Computed values

Formula & Space group & System & Method & Remark & Result & measured \\
\hline
Zr6RuRh & I4/mmm & -3.6% biaxial strain in the (001) plane & DFT-r2SCAN & - & average volume per atom 19.6 Å³ per atom & - \\
CdMg4S3Te2 & Imm2 & - & r2SCANh & - & theoretical minimum direct band gap 2.623 eV & - \\
NaRuO3 & R-3c & - & DFT-HSE06 & not the ground state & theoretical Eg 0.00 eV & - \\
BaCu4Se3 & Cmcm & - & DFT-PBEsol & - & theoretical Eg 0.00 eV & - \\
Ag9Cu & P4/m & -3% biaxial strain in the (100) plane & GFN1-xTB (tight binding) & - & strain energy Es 9.840 meV per atom; mean in-plane stress (negative in compression) -2.890 GPa & - \\
PtNiCu3Al5 & Cm & - & DFT (LDA) & - & electronic DOS in a window of about ±0.2 eV centered on the Fermi energy 0.292 states/eV per atom & - \\
Mg2BeS2Te & Cmc21 & - & DFT-HSE06 & - & enthalpy of formation -1.18 eV/atom & - \\
MgPbSe2 & I-42d & - & r2SCANh & - & average volume per atom 32.1 Å³ per atom & - \\
CuV2O6 & P-1 & - & DFT-PBEsol & doubtful & harmonic mean of the directional hole effective masses 3.835 m0 & - \\
Cu2HgZrS2Te2 & C2 & - & DFT-PBEsol & - & average volume per atom 24.6 Å³ per atom & - \\
Al9Y3N2 & P-3m1 & - & PBEsol+SOC & - & average volume per atom 18.2 Å³ per atom & - \\
In4SbAs3Sn4S4 & R3m & - & PET-OMat-S (machine-learned potential) & - & average volume per atom 29.5 Å³ per atom & - \\
LiAgIn2Sn2Se8 & Imm2 & - & PET-OMAD-S (machine-learned potential) & without LO-TO splitting & ω_max(Γ) 346 1/cm & - \\
Ga2Se3 & Pnma & - & PBE0-1/3 & - & theoretical Eg 3.40 eV & Ga2Se3 (phase not stated): band gap 1.9 eV \\
SnGe3Te4 & R-3m & - & DFT-PBEsol & - & enthalpy of formation -0.13 eV/atom & - \\
Ba4BiO6 & R-3c & - & optB86b-vdW & - & electronic DOS in a window of about ±0.4 eV centered on the Fermi energy 0.235 states/eV per atom & - \\
Nb2VNi & Ama2 & +1.6% uniaxial strain along [010] & rev-vdW-DF2 & - & electronic DOS in a window of about ±0.2 eV centered on the Fermi energy 1.379 states/eV per atom & - \\
La2Pt3ZnSn4 & P-4m2 & -1.5% biaxial strain in the (001) plane & SevenNet-l3i5 (machine-learned potential) & - & average volume per atom 23.1 Å³ per atom & - \\
LiAu4Sn & F-43m & - & PET-OMat-S (machine-learned potential) & - & enthalpy of formation -0.20 eV/atom & - \\
Zr2FeSi3 & P63/mmc & - & vdW-DF3-opt1 & - & average volume per atom 14.5 Å³ per atom & - \\
C3H3BrO2 & Cmc21 & at 3 GPa & rVV10 & - & theoretical Eg 2.59 eV & - \\
AuCo2Sn2 & Pmma & - & WC & - & magnetic moment per atom 0.11 μB per atom & - \\
Nb3Al2Mo3 & Immm & - & DFT-PBEsol & - & Debye temperature from elastic constants 359.5 K & - \\
HfZrSeO5 & Pm & - & DD-r2SCANH & - & theoretical minimum direct band gap 2.365 eV & - \\